DFT results

YZr2N3 (I4/mmm, no. 139) ((001)-plane biaxial strain: -0.5%) was studied in r²SCAN, where its relative change in the (001) interplanar spacing equals 0.225 %. Ca5Se4Te (I4/m) (-1% biaxial strain in the (001) plane) was studied in r²SCAN, where its relative change in the (001) interplanar spacing equals 0.347 %. Within r²SCAN, Nb5Fe (P4/mmm, no. 123) ((001)-plane biaxial strain: +0.8%) is found to have a relative change in the (001) interplanar spacing of -0.819 %. Within r²SCAN, Ba4PbO5 (I4, no. 79) ((001)-plane biaxial strain: +1%) is found to have a relative change in the (001) interplanar spacing of -0.714 %. Within r²SCAN, Cs2O8IBr (I-4m2, no. 119) ((001)-plane biaxial strain: +1%) is found to have a relative change in the (001) interplanar spacing of -0.692 %. AgCu2I4 (P-42m, no. 111) ((001)-plane biaxial strain: +2.4%) was studied in r²SCAN, where its relative change in the (001) interplanar spacing equals -3.457 %. TeO2 (Fdd2, no. 43) ((001)-plane biaxial strain: +3%) was studied in r²SCAN, where its relative change in the (001) interplanar spacing equals -2.642 %. Sc2GaAlN4 (I-4, no. 82) ((001)-plane biaxial strain: +2.4%) was studied in r²SCAN, where its relative change in the (001) interplanar spacing equals -4.083 %. Within r²SCAN, CuIn2AsSe2 (I-4m2) (+3% biaxial strain in the (001) plane) is found to have a relative change in the (001) interplanar spacing of -3.908 %. Within HSE, MgHgZn2Se4 (P-4m2, no. 115) ((001)-plane biaxial strain: -1.5%) is found to have a relative change in the (001) interplanar spacing of 1.860 %. Within r²SCAN, AgAlSe2 (P-4m2, no. 115) ((001)-plane biaxial strain: +1.2%) is found to have a relative change in the (001) interplanar spacing of -1.444 %. Within HSE, chalcopyrite CuAlTe2 ((001)-plane biaxial strain: -2.4%) is found to have a relative change in the (001) interplanar spacing of 2.655 %.